DFT results

| crystal | symmetry | system | functional | remark | result |
|---|---|---|---|---|---|
| tantalum niobium carbide (Ta2Nb4C3) | C2/m | neutral missing Nb atom (site 2 of 2), 27-atom supercell, referenced to the pure elements | PBE | doubtful: it includes the strain energy of another functional's geometry | formation energy 4.8 eV |
| zirconium nitride (ZrN) | P63/mmc | - | PBE | - | electronic density of states near the Fermi level (within about 0.2 eV) 0.264 states/eV per atom; Fermi velocity averaged over the Fermi surface 4.676 10⁵ m/s |